With r²SCAN+rVV10, we obtain for the band of the rock of CH3 bonded to N (mixed with the rock of CH3 bonded to C; rock of CH2 bonded to C and N; the lower in wavenumber of 2 such; 4 modes per cell) at the reacting site before the step (O)2Hf(NEtMe)2* + H2O → (O)2Hf(NEtMe)(OH)* + HNEtMe (earlier: Hf(NEtMe)4 binds at O-H and loses NEtMe as HNEtMe, then the grafted group loses NEtMe as HNEtMe to another O-H) on a-SiO2 terminated by OH at an areal density of 4.1 nm⁻² (cell area 1.5 nm²) (remark: not checked against measurements; one small patch, and a learned potential made the glass) an IR intensity per cell from the dynamic dipole normal to the surface of 8.4 km/mol.